According to DFT (r2SCAN), LaYS2 in R-3m has a permittivity at 633 nm (ε1) of -4.3 and a permittivity at 633 nm (ε2) of 2.4.